{"formula": "orthorhombic NbPt3", "sg": "Pmmn", "case": "at the r2SCAN equilibrium geometry, lattice constants ordered a < c < b", "xc": "r²SCAN + Boltzmann transport with a constant mean free path", "remark": "not checked against measurements", "orbital MR (B ⊥ I, Bλ = 100 T nm, three-axis average) [%]": 1.3, "orbital MR (B ⊥ I, Bλ = 1000 T nm, three-axis average) [%]": 40, "orbital magnetoresistance with field parallel to current (average of three axes, B times mean free path = 100 T nm) [%]": 0.66, "orbital magnetoresistance with field parallel to current (average of three axes, B times mean free path = 1000 T nm) [%]": 15}
{"formula": "hexagonal Hf5Si3", "sg": "P63/mcm", "case": "r2SCAN-optimized geometry", "xc": "HSE06 + Boltzmann transport with a constant mean free path", "remark": "not checked against measurements", "orbital MR (B ⊥ I, Bλ = 100 T nm, three-axis average) [%]": 2.1, "orbital MR (B ⊥ I, Bλ = 1000 T nm, three-axis average) [%]": 38, "orbital magnetoresistance with field parallel to current (average of three axes, B times mean free path = 100 T nm) [%]": 0.80, "orbital magnetoresistance with field parallel to current (average of three axes, B times mean free path = 1000 T nm) [%]": 12}
{"formula": "YB4", "sg": "P4/mbm", "case": "r2SCAN structure", "xc": "r²SCAN + Boltzmann transport with a constant mean free path", "remark": "not checked against measurements", "orbital MR (B ⊥ I, Bλ = 100 T nm, three-axis average) [%]": 3.8, "orbital MR (B ⊥ I, Bλ = 1000 T nm, three-axis average) [%]": 110, "orbital magnetoresistance with field parallel to current (average of three axes, B times mean free path = 100 T nm) [%]": 1.7, "orbital magnetoresistance with field parallel to current (average of three axes, B times mean free path = 1000 T nm) [%]": 25}
{"formula": "hexagonal LiHg3", "sg": "P63/mmc", "case": "r2SCAN-optimized geometry", "xc": "r²SCAN + SOC + Boltzmann transport with a constant mean free path", "remark": "not checked against measurements", "orbital MR (B ⊥ I, Bλ = 100 T nm, three-axis average) [%]": 2.4, "orbital MR (B ⊥ I, Bλ = 1000 T nm, three-axis average) [%]": 55, "orbital magnetoresistance with field parallel to current (average of three axes, B times mean free path = 100 T nm) [%]": 0.89, "orbital magnetoresistance with field parallel to current (average of three axes, B times mean free path = 1000 T nm) [%]": 17}
{"formula": "ZrSi2-type LuGe2", "case": "geometry optimized at the r²SCAN level, axis convention c < a < b", "xc": "r²SCAN + Boltzmann transport with a constant mean free path", "remark": "not checked against measurements", "orbital MR (B ⊥ I, Bλ = 100 T nm, three-axis average) [%]": 2.0, "orbital MR (B ⊥ I, Bλ = 1000 T nm, three-axis average) [%]": 47, "orbital magnetoresistance with field parallel to current (average of three axes, B times mean free path = 100 T nm) [%]": 0.94, "orbital magnetoresistance with field parallel to current (average of three axes, B times mean free path = 1000 T nm) [%]": 20}
{"formula": "orthorhombic CuS2", "sg": "Pnnm", "case": "geometry optimized at the r²SCAN level, axis convention c < a < b", "xc": "HSE06 + Boltzmann transport with a constant mean free path", "remark": "not checked against measurements", "orbital MR (B ⊥ I, Bλ = 100 T nm, three-axis average) [%]": 0.32, "orbital MR (B ⊥ I, Bλ = 1000 T nm, three-axis average) [%]": 11, "orbital magnetoresistance with field parallel to current (average of three axes, B times mean free path = 100 T nm) [%]": 0.19, "orbital magnetoresistance with field parallel to current (average of three axes, B times mean free path = 1000 T nm) [%]": 6.3}
{"formula": "tetragonal BaPtGe3", "sg": "I4mm", "case": "r2SCAN-optimized geometry", "xc": "HSE06 + Boltzmann transport with a constant mean free path", "remark": "not checked against measurements", "orbital MR (B ⊥ I, Bλ = 100 T nm, three-axis average) [%]": 1.5, "orbital MR (B ⊥ I, Bλ = 1000 T nm, three-axis average) [%]": 40, "orbital magnetoresistance with field parallel to current (average of three axes, B times mean free path = 100 T nm) [%]": 0.68, "orbital magnetoresistance with field parallel to current (average of three axes, B times mean free path = 1000 T nm) [%]": 13}
{"formula": "cubic BiPtSe", "sg": "P213", "case": "r2SCAN-optimized geometry", "xc": "LAK + Boltzmann transport with a constant mean free path", "remark": "not checked against measurements", "orbital MR (B ⊥ I, Bλ = 100 T nm, three-axis average) [%]": 1.4, "orbital MR (B ⊥ I, Bλ = 1000 T nm, three-axis average) [%]": 50, "orbital magnetoresistance with field parallel to current (average of three axes, B times mean free path = 100 T nm) [%]": 0.75, "orbital magnetoresistance with field parallel to current (average of three axes, B times mean free path = 1000 T nm) [%]": 26}